Computed values

| Crystal | Symmetry | Functional | Result |
|---|---|---|---|
| Sr2CoAuN | P4/mmm, #123 | r²SCAN | EFG tensor eigenvalue Vzz for Co 1.49 ×10²¹ V/m² |
| TiIrCuZn | I-4m2, #119 | r²SCAN | EFG tensor eigenvalue Vzz for Ir -15.6 ×10²¹ V/m²; ηQ(Ir) 0.00 |
| La4N | Pm-3m, #221 | r2SCAN+rVV10 | EFG tensor eigenvalue Vzz for N 0.27 ×10²¹ V/m²; ηQ(N) 0.00; abs(CQ) for N 0.132 MHz; maximum nitrogen nuclear quadrupole resonance (NQR) frequency 0.099 MHz |
| K2BaHg2Se4 | C2/m, #12 | r2SCAN+rVV10 | EFG tensor eigenvalue Vzz for Hg 22.4 ×10²¹ V/m²; ηQ(Hg) 0.83; abs(CQ) for Hg 209 MHz; maximum mercury nuclear quadrupole resonance (NQR) frequency 116 MHz |
| SrIrVO6 | C2, #5 | r²SCAN | EFG tensor eigenvalue Vzz for Ir 6.54 ×10²¹ V/m²; ηQ(Ir) 0.60; abs(CQ) for Ir 129 MHz; maximum iridium nuclear quadrupole resonance (NQR) frequency 68.2 MHz |
| Zr3MnCo7Ir | R3m, #160 | r²SCAN | EFG tensor eigenvalue Vzz for Ir -14.4 ×10²¹ V/m²; ηQ(Ir) 0.00 |
| MnPtAl | P63/mmc, #194 | r²SCAN | EFG tensor eigenvalue Vzz for Pt 22.8 ×10²¹ V/m²; ηQ(Pt) 0.00 |
| Li2Mg3Pt2Ga | P-4m2, #115 | r²SCAN | EFG tensor eigenvalue Vzz for Li 0.02 ×10²¹ V/m²; EFG tensor eigenvalue Vzz for Pt 5.94 ×10²¹ V/m²; ηQ(Pt) 0.71 |